{"compound": "wurtzite gallium nitride", "system": "nitrogen self-interstitial next to a boron dopant on a gallium site, charge +3, Cs symmetry, local vibrational mode: the 6th highest of 13", "method": "r²SCAN", "remark": "may lie within the host's longitudinal optical band", "Δω_harm (¹¹B→¹⁰B at defect B) [cm-1]": 0.9, "isotopic shift in harmonic frequency on replacing ¹⁴N with ¹⁵N at a site 1.45 Å from the defect's B [cm-1]": -4.2}